Computed values

## Sc3PtGa5 (space group No. 189), (10-10) facet, t_film = 11.4 Å
DFT-r2SCAN results
density of states within about 0.2 eV of the Fermi energy: 0.519 states/eV per atom